Computed values

| Formula | Case | Functional | Remark | Result |
|---|---|---|---|---|
| Si(111), with one H on each top Si atom | etch step (*Si)GeH2Cl + HCl(g) → *SiH + GeH2Cl2(g) (HCl breaking the last Ge-Si back bond), 1.15 nm² cell | RPBE//r2SCAN+rVV10 | r2SCAN+rVV10 missed its lab check on barriers | ΔE‡ relative to the adsorbed reactants 2.00 eV; transition-state energy relative to the separated reactants 1.99 eV; reverse barrier from the adsorbed products 2.32 eV |
| α-cristobalite SiO2(101) with 4.9 single silanols per nm² | reaction O-Ru(EtCp)* + H2O + H2O → O-Ru(OH)* + EtCpH + H2O (co-reactant's ligand exchange; following O-H* + Ru(EtCp)(dmpd) → O-Ru(EtCp)* + Hdmpd; the grafted Ru is bonded to one O and one OH of the surface; dmpd = 2,4-dimethylpentadienyl), 1.63 nm² cell | ωB97M-V//r2SCAN+rVV10 | r2SCAN+rVV10 missed its lab check on barriers; a lower path may exist; a spin crossing wasn't calculated | forward reaction barrier from the adsorbed state 1.82 eV; transition-state energy relative to the separated reactants 0.29 eV |